Calculated properties

According to transition-state theory on optB88-vdW//r2SCAN+rVV10, the reaction O-H* + Ru(EtCp)2 → O-Ru(EtCp)* + EtCpH (Ru(EtCp)2 = bis(ethylcyclopentadienyl)ruthenium) at a full inhibitor layer of methanesulfonic acid (bound by MeSO3H + OH* → CH3SO3* + H2O; 0.7 per nm²) on methylated a-SiO$_{2}$ (SiOCH model) with 2.8 Si-CH$_{3}$ and 1.4 OH per nm² (1.45 nm² cell, gas at 10 Pa) (remark: not checked against measurements; one patch of a glass that a learned potential made; the slab may have a lower form; with estimated vibrations) has a log10 of the net rate per site in s⁻¹ at 150 °C, for this reaction in the absence of competing ones of -19.1, a log10 of the net rate per site in s⁻¹ at 250 °C, for this reaction in the absence of competing ones of -14.7 and a log10 of the net rate per site in s⁻¹ at 350 °C, for this reaction in the absence of competing ones of -12.0.
According to transition-state theory on rev-vdW-DF2//r2SCAN+rVV10, the reaction [C4H3S]* + Ru(EtCp)2 → EtCp* + [C4H3S]Ru(EtCp)* (Ru(EtCp)2 = bis(ethylcyclopentadienyl)ruthenium) at a full inhibitor layer of thiophene (bound by thiophene → C4H3S* + ½ H2; 3.9 per nm²), less one molecule per cell, on bare (100) face of TiN (1.78 nm² cell, gas at 10 Pa) (remark: not checked against measurements; from a constrained structure, not a true saddle; the final products' energy is unknown; with estimated vibrations) has a log10 of the net rate per site in s⁻¹ at 150 °C, for this reaction in the absence of competing ones of -34.1, a log10 of the net rate per site in s⁻¹ at 250 °C, for this reaction in the absence of competing ones of -27.8 and a log10 of the net rate per site in s⁻¹ at 350 °C, for this reaction in the absence of competing ones of -23.4.
According to transition-state theory on HSE06-D3(BJ)//r2SCAN+rVV10, the reaction NH2* + HCOOH → O2CH* + NH3 on NH$_{2}$/NH-terminated amorphous Si$_{3}$N$_{4}$ (4.3 NH$_{2}$/nm², 4.3 NH/nm²) (1.16 nm² cell, gas at 10 Pa) (remark: r2SCAN+rVV10 missed its lab check on sticking probabilities; its edge-sharing tetrahedra may be unusually reactive; one patch of a glass that a learned potential made; the slab has a lower form) has a log10 of the net rate per site in s⁻¹ at 150 °C, for this reaction in the absence of competing ones of -0.3, a log10 of the net rate per site in s⁻¹ at 250 °C, for this reaction in the absence of competing ones of -0.2, a log10 of the net rate per site in s⁻¹ at 350 °C, for this reaction in the absence of competing ones of -0.1 and a log10 of the net rate per site in s⁻¹ at 450 °C, for this reaction in the absence of competing ones of 0.0.
According to transition-state theory on r2SCAN+rVV10, the reaction Ru(cymene)(chd) → C16H21Ru* + H* (by C-H scission; Ru(cymene)(chd) = (1,3-cyclohexadiene)(p-cymene)ruthenium) at a full inhibitor layer of aniline (bound by aniline → C6H6N* + ½ H2; 1.9 per nm²), less one molecule per cell, on bare Ru(0001) (1.57 nm² cell, gas at 10 Pa) (remark: not checked against measurements; a higher saddle may lie on the way; assumes that the H is carried off; crowded by its periodic images; with estimated vibrations) has a log10 of the net rate per site in s⁻¹ at 150 °C, for this reaction in the absence of competing ones of 4.2, a log10 of the net rate per site in s⁻¹ at 250 °C, for this reaction in the absence of competing ones of 4.1 and a log10 of the net rate per site in s⁻¹ at 350 °C, for this reaction in the absence of competing ones of 4.1.
At the transition-state theory on HSE06-D3(BJ)//r2SCAN+rVV10 level, the reaction [C3H7O]* + MoO2Cl2 → Cl* + [C3H7O]MoO2Cl at a full inhibitor layer of isopropanol (bound by iPrOH + OH* → C3H7O* + H2O; 3.6 per nm²), less one molecule per cell, on amorphous Al2O3 with 7.2 OH per nm² (1.11 nm² cell, gas at 10 Pa) (remark: not checked against measurements; an unconfirmed saddle; one patch of a glass that a learned potential made; the slab has a lower form; with estimated vibrations) shows a log10 of the net rate per site in s⁻¹ at 250 °C, for this reaction in the absence of competing ones of 2.9, a log10 of the net rate per site in s⁻¹ at 400 °C, for this reaction in the absence of competing ones of 2.1 and a log10 of the net rate per site in s⁻¹ at 550 °C, for this reaction in the absence of competing ones of 1.6.
At the transition-state theory on r2SCAN+rVV10 level, the reaction O-H* + Mo(MeCp)(CO)2(NO) → O-Mo(CO)2(NO)* + MeCpH (Mo(MeCp)(CO)2(NO) = dicarbonyl(methylcyclopentadienyl)(nitrosyl)molybdenum) on amorphous TiO$_{2}$ surface with an OH density of 4.1 nm⁻² (1.46 nm² cell, gas at 10 Pa) (remark: this method missed its lab check on sticking probabilities; one patch of a glass that a learned potential made) shows a log10 of the net rate per site in s⁻¹ at 150 °C, for this reaction in the absence of competing ones of -4.2, a log10 of the net rate per site in s⁻¹ at 250 °C, for this reaction in the absence of competing ones of -2.8, a log10 of the net rate per site in s⁻¹ at 350 °C, for this reaction in the absence of competing ones of -2.1 and a log10 of the net rate per site in s⁻¹ at 450 °C, for this reaction in the absence of competing ones of -1.8.
According to transition-state theory on rev-vdW-DF2//r2SCAN+rVV10, the reaction O-H* + Hf(MeCp)2Me(OMe) → O-Hf(MeCp)2(OMe)* + CH4 (Hf(MeCp)2Me(OMe) = methoxo(methyl)bis(methylcyclopentadienyl)hafnium) at a full inhibitor layer of butylphosphonic acid (bound by BuPO3H2 + OH* → PC4H10O3* + H2O; 3.3 per nm²), less one molecule per cell, on amorphous HfO$_{2}$ surface with an OH density of 6.7 nm⁻² (1.19 nm² cell, gas at 10 Pa) (remark: not checked against measurements; a product has no bond to the surface, and might desorb; a surface atom is drawn up, over an unknown barrier; an unconfirmed saddle; one patch of a glass that a learned potential made; the separated products may be too high; with estimated vibrations) has a log10 of the net rate per site in s⁻¹ at 150 °C, for this reaction in the absence of competing ones of -1.8, a log10 of the net rate per site in s⁻¹ at 250 °C, for this reaction in the absence of competing ones of -2.1 and a log10 of the net rate per site in s⁻¹ at 350 °C, for this reaction in the absence of competing ones of -2.3.
At the transition-state theory on optB88-vdW//r2SCAN+rVV10 level, the reaction NMe3 → C3H8N* + H* (by C-H scission; NMe3 = trimethylamine) on clean (110) facet of W (1.13 nm² cell, gas at 10 Pa) (remark: r2SCAN+rVV10 missed its lab check on sticking probabilities) shows a log10 of the net rate per site in s⁻¹ at 150 °C, for this reaction in the absence of competing ones of 4.5, a log10 of the net rate per site in s⁻¹ at 250 °C, for this reaction in the absence of competing ones of 4.5, a log10 of the net rate per site in s⁻¹ at 350 °C, for this reaction in the absence of competing ones of 4.4 and a log10 of the net rate per site in s⁻¹ at 450 °C, for this reaction in the absence of competing ones of 4.1.
According to transition-state theory on rev-vdW-DF2//r2SCAN+rVV10, the reaction HfCp(NMe2)3 → C11H22HfN3* + H* (by C-H scission; HfCp(NMe2)3 = (cyclopentadienyl)tris(dimethylamido)hafnium) at a full inhibitor layer of CF3COOH (bound by CF3COOH → C2O2F3* + ½ H2; 6.1 per nm²), less one molecule per cell, on clean (111) facet of Cu (1.48 nm² cell, gas at 10 Pa) (remark: not checked against measurements; a product has no bond to the surface, and might desorb; an unconfirmed saddle; assumes that the H is carried off; the adsorbed precursor is ionized, so this holds only at about one per cell; the inhibitors move aside, over an unknown barrier; with estimated vibrations) has a log10 of the net rate per site in s⁻¹ at 150 °C, for this reaction in the absence of competing ones of -3.9, a log10 of the net rate per site in s⁻¹ at 250 °C, for this reaction in the absence of competing ones of -3.7 and a log10 of the net rate per site in s⁻¹ at 350 °C, for this reaction in the absence of competing ones of -3.5.